[ensemble Monte Carlo (on r²SCAN's valleys corrected by HSE06)] Be1 Cu2 Ge1 S4 (I-42m): electron drift velocity at 100 kV/cm = 0.87 10⁷ cm/s